Hf₃InC₂ MAX phase was studied in r²SCAN, where its unscreened Drude plasma energy equals 3.74 eV, its minimum unscreened plasma energy over polarizations equals 1.85 eV, its lowest plasmon excitation energy equals 15.79 eV, its solar absorptance at zero transmittance equals 49 %, its T_vis of a 10 nm film equals 26 % and its spectral width of the hyperbolic regime equals 0.00 eV.

Within r²SCAN, Ti3CuO (Cmcm) is found to have an unscreened Drude plasma energy of 2.86 eV, a minimum unscreened plasma energy over polarizations of 1.76 eV, a lowest plasmon excitation energy of 15.25 eV, a plasmonic quality factor −ε_1/ε_2 at 633 nm of 0.08, a solar absorptance at zero transmittance of 43 % and a T_vis of a 10 nm film of 24 %.